Computed values

According to r²SCAN+rVV10, CaZrS3 [R-3] has an E_form of -2.04 eV per atom.